At the HSE level, the barium chromium oxide Ba<sub>5</sub>Cr<sub>5</sub>O<sub>14</sub> (C2/m, No. 12) shows a high-frequency dielectric constant of 4.33, a refractive index (RI) of 2.08, a linear birefringence of 0.146, an optical reflectivity at photon energies below E<sub>g</sub> of 0.123 and an electronic polarizability of 42.8 Å³ per formula unit.

According to HSE, the rubidium scandium sulfide RbScS<sub>2</sub> (R-3m, No. 166) has a high-frequency dielectric constant of 4.81, a refractive index (RI) of 2.19, a linear birefringence of 0.250, an optical reflectivity at photon energies below E<sub>g</sub> of 0.140 and an electronic polarizability of 13.0 Å³ per formula unit.

At the r²SCAN and r²SCAN+rVV10 level, the barium strontium gold arsenide BaSrAuAs (F-43m, No. 216) shows a high-frequency dielectric constant of 16.5, an ionic part of the relative permittivity of 14.3, a refractive index (RI) of 4.06, a linear birefringence of 0.000, an optical reflectivity at photon energies below E<sub>g</sub> of 0.366 and an electronic polarizability of 23.3 Å³ per formula unit.

At the HSE level, the gadolinium sulfide GdS<sub>2</sub> (P2<sub>1</sub>/c, No. 14) shows a high-frequency dielectric constant of 7.88, a refractive index (RI) of 2.81, a linear birefringence of 0.355, an optical reflectivity at photon energies below E<sub>g</sub> of 0.225 and an electronic polarizability of 10.3 Å³ per formula unit.

According to r²SCAN, double perovskite Cs<sub>2</sub>F<sub>6</sub>InNa has a high-frequency dielectric constant of 2.27, an ionic part of the relative permittivity of 4.26, a refractive index (RI) of 1.51, a linear birefringence of 0.000, an optical reflectivity at photon energies below E<sub>g</sub> of 0.041 and an electronic polarizability of 12.4 Å³ per formula unit.

At the r²SCAN+U and HSE06 level, the magnesium nickel niobium oxide Mg<sub>2</sub>NiNb<sub>2</sub>O<sub>8</sub> (C2/c, No. 15) shows a high-frequency dielectric constant of 4.15, an ionic part of the relative permittivity of 10.8, a refractive index (RI) of 2.04, a linear birefringence of 0.077, an optical reflectivity at photon energies below E<sub>g</sub> of 0.117 and an electronic polarizability of 17.4 Å³ per formula unit.

According to HSE, O<sub>6</sub>Pb<sub>3</sub>S (Cmcm, No. 63) has a high-frequency dielectric constant of 3.76, a refractive index (RI) of 1.94, a linear birefringence of 0.068, an optical reflectivity at photon energies below E<sub>g</sub> of 0.102 and an electronic polarizability of 20.0 Å³ per formula unit.

At the r²SCAN level, zinc-blende BP (F-43m, No. 216) shows a high-frequency dielectric constant of 8.74, an ionic part of the relative permittivity of 0.08, a refractive index (RI) of 2.96, a linear birefringence of 0.000, an optical reflectivity at photon energies below E<sub>g</sub> of 0.245 and an electronic polarizability of 4.02 Å³ per formula unit. In experiments on it, the electronic permittivity is 8.2 (zinc-blende) and the refractive index is 3 (at 632.8 nm, 298 K, Brewster angle).

According to r²SCAN, La3BiO7 (Cmcm) has a high-frequency dielectric constant of 4.61, an ionic part of the relative permittivity of 28.1, a refractive index (RI) of 2.15, a linear birefringence of 0.060, an optical reflectivity at photon energies below E<sub>g</sub> of 0.133 and an electronic polarizability of 22.5 Å³ per formula unit.

At the HSE level, kononovite (FMgNaO<sub>4</sub>S) shows a high-frequency dielectric constant of 2.24, a refractive index (RI) of 1.50, a linear birefringence of 0.016, an optical reflectivity at photon energies below E<sub>g</sub> of 0.040 and an electronic polarizability of 6.39 Å³ per formula unit.

At the HSE level, La2O2(CN2) (P-3m1) shows a high-frequency dielectric constant of 3.74, a refractive index (RI) of 1.93, a linear birefringence of 0.277, an optical reflectivity at photon energies below E<sub>g</sub> of 0.101 and an electronic polarizability of 13.3 Å³ per formula unit.

At the HSE level, MoCr2Si6 (C222) shows a high-frequency dielectric constant of 23.7, a refractive index (RI) of 4.87, a linear birefringence of 0.504, an optical reflectivity at photon energies below E<sub>g</sub> of 0.434 and an electronic polarizability of 23.2 Å³ per formula unit.

At the HSE level, Li<sub>2</sub>O<sub>4</sub>Rb<sub>2</sub>Si (P-1, No. 2) shows a high-frequency dielectric constant of 2.56, a refractive index (RI) of 1.60, a linear birefringence of 0.020, an optical reflectivity at photon energies below E<sub>g</sub> of 0.053 and an electronic polarizability of 10.4 Å³ per formula unit.

According to HSE, SrFeSn(PO4)3 (R-3) has a high-frequency dielectric constant of 2.87, a refractive index (RI) of 1.70, a linear birefringence of 0.023, an optical reflectivity at photon energies below E<sub>g</sub> of 0.067 and an electronic polarizability of 21.7 Å³ per formula unit.

According to r²SCAN, the scandium gallium oxide ScGaO<sub>3</sub> (R-3, No. 148) has a high-frequency dielectric constant of 4.26, an ionic part of the relative permittivity of 12.9, a refractive index (RI) of 2.06, a linear birefringence of 0.061, an optical reflectivity at photon energies below E<sub>g</sub> of 0.121 and an electronic polarizability of 6.61 Å³ per formula unit.

According to r²SCAN, CaSn(PO4)2 (C2/c) has a high-frequency dielectric constant of 2.84, an ionic part of the relative permittivity of 5.98, a refractive index (RI) of 1.68, a linear birefringence of 0.021, an optical reflectivity at photon energies below E<sub>g</sub> of 0.065 and an electronic polarizability of 13.7 Å³ per formula unit.

At the r²SCAN and r²SCAN+rVV10 level, MgGeSb2 (I-42d) shows a high-frequency dielectric constant of 13.0, an ionic part of the relative permittivity of 1.40, a refractive index (RI) of 3.61, a linear birefringence of 0.167, an optical reflectivity at photon energies below E<sub>g</sub> of 0.320 and an electronic polarizability of 23.7 Å³ per formula unit.

At the HSE level, the yttrium vanadium fluoride YVF<sub>6</sub> (Fm-3m, No. 225) shows a high-frequency dielectric constant of 2.02, a refractive index (RI) of 1.42, a linear birefringence of 0.000, an optical reflectivity at photon energies below E<sub>g</sub> of 0.030 and an electronic polarizability of 8.39 Å³ per formula unit.

At the r²SCAN level, the barium strontium molybdenum oxide Ba<sub>2</sub>SrMoO<sub>6</sub> (I4/m, No. 87) (remark: has imaginary modes) shows a high-frequency dielectric constant of 4.37, an ionic part of the relative permittivity of 26.4, a refractive index (RI) of 2.09, a linear birefringence of 0.019, an optical reflectivity at photon energies below E<sub>g</sub> of 0.124 and an electronic polarizability of 19.9 Å³ per formula unit.

At the r²SCAN+U and HSE06 level, the calcium yttrium molybdenum oxide Ca<sub>2</sub>YMoO<sub>6</sub> (P2<sub>1</sub>/c, No. 14) shows a high-frequency dielectric constant of 4.36, an ionic part of the relative permittivity of 26.2, a refractive index (RI) of 2.09, a linear birefringence of 0.039, an optical reflectivity at photon energies below E<sub>g</sub> of 0.124 and an electronic polarizability of 16.3 Å³ per formula unit.

According to HSE, AgNbO<sub>8</sub>P<sub>2</sub> (C2/m, No. 12) has a high-frequency dielectric constant of 3.06, a refractive index (RI) of 1.75, a linear birefringence of 0.100, an optical reflectivity at photon energies below E<sub>g</sub> of 0.074 and an electronic polarizability of 17.6 Å³ per formula unit.

At the r²SCAN+U and HSE06 level, the magnesium vanadium fluoride Mg<sub>2</sub>VF<sub>6</sub> (P4<sub>2</sub>/mnm, No. 136) shows a high-frequency dielectric constant of 2.08, an ionic part of the relative permittivity of 2.71, a refractive index (RI) of 1.44, a linear birefringence of 0.015, an optical reflectivity at photon energies below E<sub>g</sub> of 0.033 and an electronic polarizability of 6.47 Å³ per formula unit.

At the r²SCAN and r²SCAN+rVV10 level, AgHgSbSe2 (P21/m) (remark: has imaginary modes) shows a high-frequency dielectric constant of 18.8, a refractive index (RI) of 4.34, a linear birefringence of 2.256, an optical reflectivity at photon energies below E<sub>g</sub> of 0.391, an electronic polarizability of 29.0 Å³ per formula unit and a frequency of the highest polar LO mode of 220 cm-1.

At the HSE level, SSe (C2, No. 5) shows a high-frequency dielectric constant of 5.77, a refractive index (RI) of 2.40, a linear birefringence of 0.640, an optical reflectivity at photon energies below E<sub>g</sub> of 0.170 and an electronic polarizability of 7.96 Å³ per formula unit.

According to r²SCAN and r²SCAN+rVV10, GaH<sub>8</sub>LiN<sub>4</sub> (P2<sub>1</sub>, No. 4) has a high-frequency dielectric constant of 2.68, an ionic part of the relative permittivity of 1.70, a refractive index (RI) of 1.64, a linear birefringence of 0.033, an optical reflectivity at photon energies below E<sub>g</sub> of 0.058 and an electronic polarizability of 10.1 Å³ per formula unit.

At the r²SCAN level, F<sub>3</sub>SSr<sub>3</sub> (R-3, No. 148) shows a high-frequency dielectric constant of 4.19, an ionic part of the relative permittivity of 5.53, a refractive index (RI) of 2.05, a linear birefringence of 0.031, an optical reflectivity at photon energies below E<sub>g</sub> of 0.118 and an electronic polarizability of 19.0 Å³ per formula unit.

At the HSE level, MnC6H2O4N2·2H2O (No. 2) shows a high-frequency dielectric constant of 2.85, a refractive index (RI) of 1.69, a linear birefringence of 0.373, an optical reflectivity at photon energies below E<sub>g</sub> of 0.065 and an electronic polarizability of 17.9 Å³ per formula unit.

According to r²SCAN, ReO3-type F<sub>3</sub>Sc has a high-frequency dielectric constant of 2.12, an ionic part of the relative permittivity of 5.29, a refractive index (RI) of 1.46, a linear birefringence of 0.000, an optical reflectivity at photon energies below E<sub>g</sub> of 0.035 and an electronic polarizability of 4.25 Å³ per formula unit. Experiment gives F3Sc (Pm-3m) a refractive index of 1.401 (at 589 nm).

According to r²SCAN, Ag2Nb4O11 (R3c) has a high-frequency dielectric constant of 6.09, an ionic part of the relative permittivity of 58.4, a refractive index (RI) of 2.47, a linear birefringence of 0.023, an optical reflectivity at photon energies below E<sub>g</sub> of 0.179 and an electronic polarizability of 31.1 Å³ per formula unit.

According to HSE, IrNb3(PO4)6 (R3) has a high-frequency dielectric constant of 3.34, a refractive index (RI) of 1.83, a linear birefringence of 0.028, an optical reflectivity at photon energies below E<sub>g</sub> of 0.086 and an electronic polarizability of 49.8 Å³ per formula unit.

According to r²SCAN+U and HSE06, FeCr(PO4)2 (P21/m) has a high-frequency dielectric constant of 3.53, an ionic part of the relative permittivity of 4.87, a refractive index (RI) of 1.88, a linear birefringence of 0.059, an optical reflectivity at photon energies below E<sub>g</sub> of 0.093 and an electronic polarizability of 14.5 Å³ per formula unit.

According to r²SCAN, the actinium oxide Ac<sub>2</sub>O<sub>3</sub> (P-3m1, No. 164) has a high-frequency dielectric constant of 4.19, an ionic part of the relative permittivity of 19.9, a refractive index (RI) of 2.05, a linear birefringence of 0.011, an optical reflectivity at photon energies below E<sub>g</sub> of 0.118 and an electronic polarizability of 11.3 Å³ per formula unit.